DFT (PBEsol) predicts that LiRh (space group P-6m2) (biaxial ε∥ = -2%, (0001) plane) (remark: doubtful) has an electronic DOS in a window of about ±0.2 eV centered on the Fermi energy of 0.693 states/eV per atom.
r2SCAN meta-GGA predicts that ordered Hf0.25Ti0.25Zr0.5O2 (space group I-42m) has a lowest q = 0 optical phonon frequency ν_opt (minus sign if imaginary) of 105.2 1/cm, a ⟨ε∞⟩ of 5.159, a zero-frequency electronic refractive index (directional average) of 2.271 and a refractive index difference ne − no of -0.143.
PBE+rVV10L predicts that ordered In0.5Al0.5N (space group P3m1) has a lowest q = 0 optical phonon frequency ν_opt (minus sign if imaginary) of 142.1 1/cm.
optB86b-vdW gives MnFeCo6 (space group P4/mmm) a magnetization M of 1.34 μ_B/atom.
HSE06@PBE predicts that In2AlAs3 (space group I-4m2) (uniaxially strained by -3% along [110], zero transverse strain) has a theoretical bandgap energy of 1.03 eV.
MACE-MPA-0 (machine-learned potential) predicts that LuYTi2O6 (space group P4/mmm) (remark: without LO-TO splitting) has a highest optical phonon frequency at Γ of 701 1/cm.
r2SCAN meta-GGA gives CoAl2 (space group I4/mmm) a bulk modulus of 160 GPa.
DFT (PBE) gives InGaAsSb (space group R3m) (at 2 GPa) a lowest q = 0 optical phonon frequency ν_opt (minus sign if imaginary) of 39.88 1/cm.